Calculated properties

Q: What does r2SCAN+rVV10 give for La-doped layered hexagonal GaN (33.3% of cation sites, layers held flat) (εxx = εyy = 0% referred to the wurtzite phase's (0001) plane, one SQS realization, Ga32La16N48)?
A: The mean Bader net atomic charge on gallium is 1.55 e, the mean Bader net atomic charge on lanthanum is 1.87 e and the mean Bader net atomic charge on nitrogen is -1.66 e.

Q: What does r2SCAN+rVV10 give for rocksalt-structured GaN with 33.3% of its cation sites taken by Zn and 16.7% by Nb (zero external stress, random alloy modelled by one Ga24Zn16Nb8N48 SQS)?
A: The mean Bader net atomic charge on gallium is 1.73 e, the mean Bader net atomic charge on niobium is 2.45 e, the mean Bader net atomic charge on zinc is 1.19 e and the mean Bader net atomic charge on nitrogen is -1.67 e.

Task: estimate the r2SCAN+rVV10 result for layered hexagonal GaN co-doped with 4.17 cat% Ca and 4.17 cat% Si, held flat (zero external stress, random alloy modelled by one Ga44Ca2Si2N48 SQS).
Answer: mean Bader net atomic charge on gallium 1.70 e, mean Bader net atomic charge on calcium 1.42 e, mean Bader net atomic charge on silicon 3.12 e and mean Bader net atomic charge on nitrogen -1.75 e

Q: What does r2SCAN+rVV10 give for polar o-ZrO2 with 12.5% of the cations replaced by Ga and 3.12% of the O sites left vacant as compensation ((001) film, equibiaxial strain 0%, one SQS realization, cell contents Zr28Ga4O62) (remark: the polar phase is strongly distorted)?
A: The mean Bader net atomic charge on gallium is 2.00 e, the mean Bader net atomic charge on zirconium is 2.68 e and the mean Bader net atomic charge on oxygen is -1.34 e.

Q: What does r2SCAN+rVV10 give for zinc blende GaN doped with Zr on 6.25% of cation sites, charge-compensated by cation vacancies on 2.08% of cation sites (zero external stress, random alloy modelled by one Ga44Zr3N48 SQS)?
A: The mean Bader net atomic charge on gallium is 1.65 e, the mean Bader net atomic charge on zirconium is 2.29 e and the mean Bader net atomic charge on nitrogen is -1.65 e.

Task: estimate the r2SCAN+rVV10 result for wz-GaN with a cation-site Lu concentration of 8.33% ((0001) film, equibiaxial strain -1%, one SQS realization, cell contents Ga44Lu4N48).
Answer: mean Bader net atomic charge on gallium 1.66 e, mean Bader net atomic charge on lutetium 1.95 e and mean Bader net atomic charge on nitrogen -1.68 e

Q: What does r2SCAN+rVV10 give for cation-deficient rocksalt GaN with 12.5% Si and 4.17% compensating vacancies on the cation sublattice (zero external stress, random alloy modelled by one Ga40Si6N48 SQS)?
A: The mean Bader net atomic charge on gallium is 1.76 e, the mean Bader net atomic charge on silicon is 3.12 e and the mean Bader net atomic charge on nitrogen is -1.86 e.

Task: estimate the r2SCAN+rVV10 result for wz-Ga0.75Sc0.25N with a cation-site In concentration of 2.08% (zero external stress, random alloy modelled by one Ga35Sc12InN48 SQS).
Answer: mean Bader net atomic charge on gallium 1.65 e, mean Bader net atomic charge on scandium 1.89 e, mean Bader net atomic charge on indium 1.53 e and mean Bader net atomic charge on nitrogen -1.71 e

Task: estimate the r2SCAN+rVV10 result for wurtzite GaN with Mg on 25% of the cation sites and Mo on 8.33% of the cation sites (stress-free, one quasi-random Ga32Mg12Mo4N48 cell).
Answer: mean Bader net atomic charge on gallium 1.64 e, mean Bader net atomic charge on molybdenum 2.24 e, mean Bader net atomic charge on magnesium 1.70 e and mean Bader net atomic charge on nitrogen -1.71 e

Q: What does r2SCAN+rVV10 give for layered hexagonal GaN co-doped with 16.7 cat% Zn and 16.7 cat% Hf, held flat (zero external stress, random alloy modelled by one Ga32Zn8Hf8N48 SQS)?
A: The mean Bader net atomic charge on gallium is 1.69 e, the mean Bader net atomic charge on zinc is 1.13 e, the mean Bader net atomic charge on hafnium is 2.37 e and the mean Bader net atomic charge on nitrogen is -1.71 e.

Q: What does r2SCAN+rVV10 give for the tetragonal (P42/nmc) phase of ZrO2 doped with Ga on 6.25% of cation sites, with 1.56% of the O sites vacant for charge compensation (εxx = εyy = +2% referred to the polar phase's (111) plane, this phase's own lowest-energy orientation, one SQS realization, Zr30Ga2O63) (remark: the tetragonal cell is distorted, and is tetragonal only on average)?
A: The mean Bader net atomic charge on gallium is 1.98 e, the mean Bader net atomic charge on zirconium is 2.69 e and the mean Bader net atomic charge on oxygen is -1.34 e.

Q: What does r2SCAN+rVV10 give for wz-Ga0.75Sc0.25N with a cation-site Y concentration of 4.17% (zero external stress, random alloy modelled by one Ga34Sc12Y2N48 SQS)?
A: The mean Bader net atomic charge on gallium is 1.64 e, the mean Bader net atomic charge on scandium is 1.89 e, the mean Bader net atomic charge on yttrium is 1.99 e and the mean Bader net atomic charge on nitrogen is -1.72 e.